Computed values

compound	symmetry	system	method	out-of-plane strain normal to (001) [%]
pseudocubic CdIn2Se4	-	+0.5% biaxial strain in the (001) plane	DFT-r2SCAN	-0.579
Co2Fe2N	P4/mmm	-1.6% biaxial strain in the (001) plane	DFT-PBE	1.061